Relaxed structures from a DFT study of atomic O adsorbed on Ir(211) precovered with 9.1 O per nm²

They can include metastable forms and reference structures, such as a clean host or a free molecule. Learned potentials proposed many of the starting structures, and made any amorphous part.

A slab (Ir72O11), relaxed in rev-vdW-DF2 with the first 36 atoms held:
83
Lattice="10.5678 0 0 -2.1136 10.3543 0 0 0 22.5" pbc="T T F"
Ir 9.511 0.863 6
Ir 7.397 2.589 6
Ir 5.284 4.314 6
Ir 3.17 6.04 6
Ir 1.057 7.766 6
Ir -1.057 9.492 6
Ir 3.523 0 6.788
Ir 1.409 1.726 6.788
Ir -0.705 3.451 6.788
Ir 7.75 5.177 6.788
Ir 5.636 6.903 6.788
Ir 3.523 8.629 6.788
Ir 5.988 0.863 7.575
Ir 3.875 2.589 7.575
Ir 1.761 4.314 7.575
Ir -0.352 6.04 7.575
Ir 8.102 7.766 7.575
Ir 5.988 9.492 7.575
Ir 0 0 8.363
Ir 8.454 1.726 8.363
Ir 6.341 3.451 8.363
Ir 4.227 5.177 8.363
Ir 2.114 6.903 8.363
Ir 0 8.629 8.363
Ir 2.466 0.863 9.151
Ir 0.352 2.589 9.151
Ir 8.806 4.314 9.151
Ir 6.693 6.04 9.151
Ir 4.579 7.766 9.151
Ir 2.466 9.492 9.151
Ir 7.045 0 9.938
Ir 4.932 1.726 9.938
Ir 2.818 3.451 9.938
Ir 0.705 5.177 9.938
Ir -1.409 6.903 9.938
Ir 7.045 8.629 9.938
Ir 9.5 0.852 10.719
Ir 7.388 2.579 10.711
Ir 5.276 4.302 10.711
Ir 3.162 6.028 10.719
Ir 1.055 7.748 10.7
Ir -1.073 9.486 10.7
Ir 1.403 1.72 11.453
Ir -0.702 3.442 11.464
Ir 7.748 5.176 11.466
Ir 5.626 6.903 11.465
Ir 3.518 8.622 11.453
Ir 1.397 10.34 11.484
Ir 5.991 0.876 12.301
Ir 3.887 2.592 12.3
Ir 1.76 4.314 12.309
Ir -0.36 6.032 12.308
Ir 8.096 7.758 12.309
Ir 5.987 9.489 12.308
Ir -0.001 8.627 13.045
Ir 8.42 1.672 13.122
Ir 6.314 3.418 13.125
Ir 4.181 5.132 13.122
Ir 2.071 6.891 13.13
Ir 8.451 10.31 13.129
Ir 2.507 0.844 13.797
Ir 2.439 9.53 13.797
Ir 0.389 2.602 13.872
Ir 8.861 4.361 13.889
Ir 6.727 6.103 13.889
Ir 4.583 7.805 13.872
Ir 7.059 0.002 14.684
Ir 4.902 1.696 14.673
Ir 2.819 3.462 14.685
Ir 0.736 5.206 14.689
Ir -1.32 7.009 14.675
Ir 7.062 8.668 14.688
O 0.796 0.819 14.84
O 9.156 2.577 14.803
O 7.065 4.34 14.806
O 4.921 6.036 14.802
O 2.755 7.848 14.841
O 6.212 1.151 15.98
O 4.105 2.859 15.988
O 1.963 4.561 16.028
O -0.047 6.408 15.988
O 8.404 8.145 15.98
O 6.181 9.73 16.035

A slab (Ir72O11), relaxed in rev-vdW-DF2 with the first 36 atoms held:
83
Lattice="10.5678 0 0 -2.1136 10.3543 0 0 0 22.5" pbc="T T F"
Ir 9.511 0.863 6
Ir 7.397 2.589 6
Ir 5.284 4.314 6
Ir 3.17 6.04 6
Ir 1.057 7.766 6
Ir -1.057 9.492 6
Ir 3.523 0 6.788
Ir 1.409 1.726 6.788
Ir -0.705 3.451 6.788
Ir 7.75 5.177 6.788
Ir 5.636 6.903 6.788
Ir 3.523 8.629 6.788
Ir 5.988 0.863 7.575
Ir 3.875 2.589 7.575
Ir 1.761 4.314 7.575
Ir -0.352 6.04 7.575
Ir 8.102 7.766 7.575
Ir 5.988 9.492 7.575
Ir 0 0 8.363
Ir 8.454 1.726 8.363
Ir 6.341 3.451 8.363
Ir 4.227 5.177 8.363
Ir 2.114 6.903 8.363
Ir 0 8.629 8.363
Ir 2.466 0.863 9.151
Ir 0.352 2.589 9.151
Ir 8.806 4.314 9.151
Ir 6.693 6.04 9.151
Ir 4.579 7.766 9.151
Ir 2.466 9.492 9.151
Ir 7.045 0 9.938
Ir 4.932 1.726 9.938
Ir 2.818 3.451 9.938
Ir 0.705 5.177 9.938
Ir -1.409 6.903 9.938
Ir 7.045 8.629 9.938
Ir 9.499 0.852 10.694
Ir 7.387 2.577 10.694
Ir 5.266 4.303 10.71
Ir 3.159 6.027 10.719
Ir 1.05 7.757 10.733
Ir -1.062 9.475 10.715
Ir 3.523 0.011 11.444
Ir 1.377 1.719 11.49
Ir 9.842 3.444 11.502
Ir 7.752 5.152 11.503
Ir 5.638 6.884 11.484
Ir 3.531 8.639 11.454
Ir 5.97 0.853 12.298
Ir 3.864 2.594 12.297
Ir 1.774 4.332 12.288
Ir -0.335 6.061 12.274
Ir 8.118 7.774 12.29
Ir 5.975 9.474 12.306
Ir 6.342 3.41 13.049
Ir 10.539 0.025 13.062
Ir 8.441 1.71 13.059
Ir 4.211 5.133 13.139
Ir 2.062 6.856 13.182
Ir -0.051 8.602 13.179
Ir 2.434 0.897 13.782
Ir 0.35 2.533 13.828
Ir 6.72 6.016 13.842
Ir 8.738 4.229 13.906
Ir 4.609 7.809 13.877
Ir 2.477 9.527 13.869
Ir 7.124 0.106 14.677
Ir 5.008 1.804 14.669
Ir 2.844 3.402 14.67
Ir 0.719 5.149 14.68
Ir 9.14 6.921 14.677
Ir 7.078 8.788 14.674
O 4.955 6.04 14.831
O 2.826 7.775 14.842
O 0.66 9.587 14.854
O -0.536 3.511 15.327
O 7.866 5.341 15.372
O 2.114 4.622 15.938
O 0.016 6.498 15.875
O 8.385 8.221 15.934
O 6.262 1.199 16.005
O 4.126 2.85 16.013
O 6.239 9.864 16.039

A slab (Ir72O11), relaxed in rev-vdW-DF2 with the first 36 atoms held:
83
Lattice="10.5678 0 0 -2.1136 10.3543 0 0 0 22.5" pbc="T T F"
Ir 9.511 0.863 6
Ir 7.397 2.589 6
Ir 5.284 4.314 6
Ir 3.17 6.04 6
Ir 1.057 7.766 6
Ir -1.057 9.492 6
Ir 3.523 0 6.788
Ir 1.409 1.726 6.788
Ir -0.705 3.451 6.788
Ir 7.75 5.177 6.788
Ir 5.636 6.903 6.788
Ir 3.523 8.629 6.788
Ir 5.988 0.863 7.575
Ir 3.875 2.589 7.575
Ir 1.761 4.314 7.575
Ir -0.352 6.04 7.575
Ir 8.102 7.766 7.575
Ir 5.988 9.492 7.575
Ir 0 0 8.363
Ir 8.454 1.726 8.363
Ir 6.341 3.451 8.363
Ir 4.227 5.177 8.363
Ir 2.114 6.903 8.363
Ir 0 8.629 8.363
Ir 2.466 0.863 9.151
Ir 0.352 2.589 9.151
Ir 8.806 4.314 9.151
Ir 6.693 6.04 9.151
Ir 4.579 7.766 9.151
Ir 2.466 9.492 9.151
Ir 7.045 0 9.938
Ir 4.932 1.726 9.938
Ir 2.818 3.451 9.938
Ir 0.705 5.177 9.938
Ir -1.409 6.903 9.938
Ir 7.045 8.629 9.938
Ir 9.504 0.853 10.687
Ir 7.376 2.581 10.71
Ir 5.273 4.301 10.714
Ir 3.159 6.028 10.716
Ir 1.052 7.755 10.727
Ir -1.065 9.473 10.706
Ir 1.388 1.719 11.495
Ir 9.853 3.438 11.482
Ir 7.753 5.158 11.476
Ir 5.636 6.897 11.466
Ir 3.525 8.645 11.454
Ir 1.395 10.348 11.453
Ir 5.977 0.856 12.304
Ir 3.872 2.601 12.304
Ir 1.775 4.331 12.282
Ir -0.34 6.051 12.295
Ir 8.093 7.754 12.312
Ir 5.974 9.478 12.301
Ir 8.458 1.692 13.044
Ir 10.543 0.028 13.063
Ir 6.333 3.394 13.125
Ir 4.19 5.147 13.136
Ir -0.048 8.613 13.127
Ir 2.059 6.852 13.171
Ir 2.432 0.907 13.79
Ir 0.337 2.521 13.841
Ir 8.828 4.295 13.855
Ir 6.74 6.057 13.873
Ir 4.606 7.831 13.889
Ir 2.481 9.522 13.866
Ir 7.125 0.102 14.677
Ir 4.953 1.729 14.679
Ir 2.833 3.408 14.675
Ir 0.721 5.132 14.668
Ir 9.126 6.981 14.679
Ir 7.125 8.748 14.676
O 7.046 4.277 14.836
O 4.958 6.072 14.81
O 2.812 7.768 14.835
O 0.649 9.578 14.826
O -0.535 3.523 15.341
O 2.129 4.671 15.927
O -0.078 6.433 15.892
O 6.233 1.153 16.014
O 4.09 2.804 16.017
O 8.325 8.094 16.04
O 6.304 9.898 15.991

A slab (Ir72O11), relaxed in rev-vdW-DF2 with the first 36 atoms held:
83
Lattice="10.5678 0 0 -2.1136 10.3543 0 0 0 22.5" pbc="T T F"
Ir 9.511 0.863 6
Ir 7.397 2.589 6
Ir 5.284 4.314 6
Ir 3.17 6.04 6
Ir 1.057 7.766 6
Ir -1.057 9.492 6
Ir 3.523 0 6.788
Ir 1.409 1.726 6.788
Ir -0.705 3.451 6.788
Ir 7.75 5.177 6.788
Ir 5.636 6.903 6.788
Ir 3.523 8.629 6.788
Ir 5.988 0.863 7.575
Ir 3.875 2.589 7.575
Ir 1.761 4.314 7.575
Ir -0.352 6.04 7.575
Ir 8.102 7.766 7.575
Ir 5.988 9.492 7.575
Ir 0 0 8.363
Ir 8.454 1.726 8.363
Ir 6.341 3.451 8.363
Ir 4.227 5.177 8.363
Ir 2.114 6.903 8.363
Ir 0 8.629 8.363
Ir 2.466 0.863 9.151
Ir 0.352 2.589 9.151
Ir 8.806 4.314 9.151
Ir 6.693 6.04 9.151
Ir 4.579 7.766 9.151
Ir 2.466 9.492 9.151
Ir 7.045 0 9.938
Ir 4.932 1.726 9.938
Ir 2.818 3.451 9.938
Ir 0.705 5.177 9.938
Ir -1.409 6.903 9.938
Ir 7.045 8.629 9.938
Ir 9.51 0.842 10.701
Ir 7.378 2.583 10.704
Ir 5.279 4.295 10.701
Ir 3.154 6.034 10.708
Ir 1.051 7.756 10.725
Ir -1.07 9.479 10.713
Ir 3.53 8.638 11.447
Ir 1.395 1.727 11.491
Ir 9.846 3.447 11.492
Ir 7.753 5.159 11.473
Ir 5.631 6.875 11.486
Ir 1.405 10.347 11.468
Ir 5.989 0.856 12.303
Ir 3.866 2.578 12.309
Ir 1.763 4.331 12.282
Ir -0.336 6.056 12.29
Ir 8.102 7.769 12.303
Ir 5.994 9.489 12.291
Ir 8.428 1.702 13.042
Ir 6.324 3.431 13.142
Ir 4.222 5.164 13.05
Ir -0.033 8.579 13.129
Ir 8.41 10.341 13.129
Ir 2.101 6.849 13.181
Ir 6.674 6.062 13.804
Ir 4.611 7.745 13.789
Ir 2.491 0.911 13.879
Ir 0.309 2.611 13.866
Ir 8.784 4.269 13.876
Ir 2.511 9.503 13.875
Ir 7.102 0.084 14.668
Ir 4.965 1.752 14.685
Ir 2.949 3.523 14.677
Ir 0.71 5.163 14.667
Ir 9.122 6.95 14.676
Ir 7.02 8.59 14.67
O 0.692 0.876 14.836
O 0.707 9.494 14.805
O 6.967 4.383 14.874
O 2.914 7.733 14.867
O -0.588 3.61 15.386
O 2.142 4.723 15.921
O -0.053 6.463 15.899
O 6.221 1.138 16.019
O 4.161 2.884 16.032
O 8.242 7.995 16.041
O 6.275 9.826 15.956

A slab (Ir72O11), relaxed in rev-vdW-DF2 with the first 36 atoms held:
83
Lattice="10.5678 0 0 -2.1136 10.3543 0 0 0 22.5" pbc="T T F"
Ir 9.511 0.863 6
Ir 7.397 2.589 6
Ir 5.284 4.314 6
Ir 3.17 6.04 6
Ir 1.057 7.766 6
Ir -1.057 9.492 6
Ir 3.523 0 6.788
Ir 1.409 1.726 6.788
Ir -0.705 3.451 6.788
Ir 7.75 5.177 6.788
Ir 5.636 6.903 6.788
Ir 3.523 8.629 6.788
Ir 5.988 0.863 7.575
Ir 3.875 2.589 7.575
Ir 1.761 4.314 7.575
Ir -0.352 6.04 7.575
Ir 8.102 7.766 7.575
Ir 5.988 9.492 7.575
Ir 0 0 8.363
Ir 8.454 1.726 8.363
Ir 6.341 3.451 8.363
Ir 4.227 5.177 8.363
Ir 2.114 6.903 8.363
Ir 0 8.629 8.363
Ir 2.466 0.863 9.151
Ir 0.352 2.589 9.151
Ir 8.806 4.314 9.151
Ir 6.693 6.04 9.151
Ir 4.579 7.766 9.151
Ir 2.466 9.492 9.151
Ir 7.045 0 9.938
Ir 4.932 1.726 9.938
Ir 2.818 3.451 9.938
Ir 0.705 5.177 9.938
Ir -1.409 6.903 9.938
Ir 7.045 8.629 9.938
Ir 9.504 0.854 10.687
Ir 7.376 2.582 10.71
Ir 5.273 4.301 10.714
Ir 3.159 6.028 10.716
Ir 1.052 7.755 10.726
Ir -1.065 9.474 10.707
Ir 1.388 1.719 11.495
Ir 9.854 3.438 11.482
Ir 7.754 5.159 11.476
Ir 5.636 6.897 11.468
Ir 3.525 8.646 11.453
Ir 1.395 10.349 11.452
Ir 5.976 0.857 12.304
Ir 3.873 2.601 12.304
Ir 1.775 4.331 12.281
Ir -0.34 6.051 12.295
Ir 8.094 7.754 12.311
Ir 5.974 9.478 12.301
Ir 8.458 1.692 13.045
Ir 10.542 0.028 13.063
Ir 6.333 3.396 13.126
Ir 4.189 5.146 13.136
Ir -0.048 8.613 13.129
Ir 2.061 6.854 13.172
Ir 2.434 0.907 13.789
Ir 0.338 2.521 13.841
Ir 8.829 4.296 13.855
Ir 6.741 6.057 13.873
Ir 4.604 7.832 13.888
Ir 2.48 9.523 13.867
Ir 7.126 0.103 14.677
Ir 4.955 1.729 14.679
Ir 2.833 3.408 14.676
Ir 0.724 5.131 14.667
Ir 9.125 6.982 14.679
Ir 7.124 8.749 14.677
O 7.047 4.277 14.837
O 4.959 6.073 14.808
O 2.812 7.768 14.837
O 0.649 9.579 14.828
O -0.536 3.524 15.34
O 2.129 4.671 15.929
O -0.076 6.435 15.889
O 6.234 1.154 16.015
O 4.088 2.799 16.019
O 8.322 8.091 16.041
O 6.299 9.891 15.994

A slab (Ir72O11), relaxed in rev-vdW-DF2 with the first 36 atoms held:
83
Lattice="10.5678 0 0 -2.1136 10.3543 0 0 0 22.5" pbc="T T F"
Ir 9.511 0.863 6
Ir 7.397 2.589 6
Ir 5.284 4.314 6
Ir 3.17 6.04 6
Ir 1.057 7.766 6
Ir -1.057 9.492 6
Ir 3.523 0 6.788
Ir 1.409 1.726 6.788
Ir -0.705 3.451 6.788
Ir 7.75 5.177 6.788
Ir 5.636 6.903 6.788
Ir 3.523 8.629 6.788
Ir 5.988 0.863 7.575
Ir 3.875 2.589 7.575
Ir 1.761 4.314 7.575
Ir -0.352 6.04 7.575
Ir 8.102 7.766 7.575
Ir 5.988 9.492 7.575
Ir 0 0 8.363
Ir 8.454 1.726 8.363
Ir 6.341 3.451 8.363
Ir 4.227 5.177 8.363
Ir 2.114 6.903 8.363
Ir 0 8.629 8.363
Ir 2.466 0.863 9.151
Ir 0.352 2.589 9.151
Ir 8.806 4.314 9.151
Ir 6.693 6.04 9.151
Ir 4.579 7.766 9.151
Ir 2.466 9.492 9.151
Ir 7.045 0 9.938
Ir 4.932 1.726 9.938
Ir 2.818 3.451 9.938
Ir 0.705 5.177 9.938
Ir -1.409 6.903 9.938
Ir 7.045 8.629 9.938
Ir 9.505 0.854 10.725
Ir 7.384 2.576 10.713
Ir 5.283 4.294 10.702
Ir 3.151 6.035 10.705
Ir 1.052 7.746 10.701
Ir -1.073 9.485 10.708
Ir 1.416 1.736 11.446
Ir 9.859 3.445 11.471
Ir 7.736 5.179 11.488
Ir 5.619 6.9 11.492
Ir 3.525 8.611 11.474
Ir 1.404 10.327 11.487
Ir 5.988 0.867 12.303
Ir 3.88 2.587 12.291
Ir 1.762 4.309 12.302
Ir -0.361 6.031 12.309
Ir 8.103 7.783 12.281
Ir 6.005 9.508 12.291
Ir 4.201 5.155 13.042
Ir 8.421 1.677 13.127
Ir 6.297 3.44 13.13
Ir 2.097 6.883 13.143
Ir -0.005 8.617 13.052
Ir 8.442 10.302 13.183
Ir 2.497 0.843 13.789
Ir 2.447 9.516 13.804
Ir 0.402 2.6 13.875
Ir 8.827 4.367 13.879
Ir 6.65 6.06 13.867
Ir 4.559 7.724 13.875
Ir 7.005 0.051 14.675
Ir 4.905 1.69 14.67
Ir 2.875 3.536 14.669
Ir 0.735 5.204 14.684
Ir -1.278 6.977 14.678
Ir 7.056 8.612 14.667
O 9.162 2.594 14.799
O 7.029 4.326 14.842
O 0.8 0.83 14.87
O 2.743 7.836 14.874
O 5.754 7.063 15.385
O 8.484 8.175 15.925
O 6.288 9.915 15.892
O 6.127 1.093 16.042
O 4.159 2.925 15.957
O 1.993 4.592 16.018
O -0.069 6.332 16.034

A slab (Ir72O10), relaxed in rev-vdW-DF2 with the first 36 atoms held:
82
Lattice="10.5678 0 0 -2.1136 10.3543 0 0 0 22.5" pbc="T T F"
Ir 9.511 0.863 6
Ir 7.397 2.589 6
Ir 5.284 4.314 6
Ir 3.17 6.04 6
Ir 1.057 7.766 6
Ir -1.057 9.492 6
Ir 3.523 0 6.788
Ir 1.409 1.726 6.788
Ir -0.705 3.451 6.788
Ir 7.75 5.177 6.788
Ir 5.636 6.903 6.788
Ir 3.523 8.629 6.788
Ir 5.988 0.863 7.575
Ir 3.875 2.589 7.575
Ir 1.761 4.314 7.575
Ir -0.352 6.04 7.575
Ir 8.102 7.766 7.575
Ir 5.988 9.492 7.575
Ir 0 0 8.363
Ir 8.454 1.726 8.363
Ir 6.341 3.451 8.363
Ir 4.227 5.177 8.363
Ir 2.114 6.903 8.363
Ir 0 8.629 8.363
Ir 2.466 0.863 9.151
Ir 0.352 2.589 9.151
Ir 8.806 4.314 9.151
Ir 6.693 6.04 9.151
Ir 4.579 7.766 9.151
Ir 2.466 9.492 9.151
Ir 7.045 0 9.938
Ir 4.932 1.726 9.938
Ir 2.818 3.451 9.938
Ir 0.705 5.177 9.938
Ir -1.409 6.903 9.938
Ir 7.045 8.629 9.938
Ir 9.501 0.853 10.682
Ir 7.391 2.575 10.696
Ir 5.266 4.305 10.711
Ir 3.158 6.028 10.722
Ir 1.051 7.756 10.733
Ir -1.067 9.477 10.717
Ir 3.519 0.01 11.439
Ir 1.372 1.72 11.487
Ir 9.841 3.443 11.501
Ir 7.75 5.147 11.502
Ir 5.636 6.88 11.489
Ir 3.529 8.639 11.456
Ir 5.962 0.863 12.278
Ir 3.858 2.59 12.295
Ir 1.772 4.331 12.294
Ir -0.338 6.054 12.272
Ir 8.121 7.768 12.276
Ir 5.978 9.481 12.282
Ir 10.532 0.036 13.071
Ir 8.454 1.706 13.061
Ir 6.339 3.406 13.055
Ir 4.203 5.13 13.137
Ir 2.063 6.856 13.177
Ir -0.062 8.595 13.181
Ir 2.427 0.88 13.777
Ir 0.352 2.532 13.833
Ir 6.721 6.012 13.845
Ir 8.725 4.216 13.907
Ir 4.645 7.86 13.905
Ir 2.452 9.529 13.875
Ir 7.105 0.039 14.591
Ir 7.024 8.794 14.628
Ir 4.981 1.816 14.661
Ir 2.86 3.382 14.679
Ir 0.725 5.165 14.696
Ir 9.148 6.877 14.665
O 4.932 6.043 14.813
O 2.829 7.759 14.83
O 0.636 9.563 14.86
O -0.534 3.515 15.326
O 7.866 5.335 15.382
O 6.383 1.128 15.926
O 2.124 4.614 15.932
O 0.014 6.511 15.894
O 8.258 8.257 15.883
O 4.104 2.783 16.058
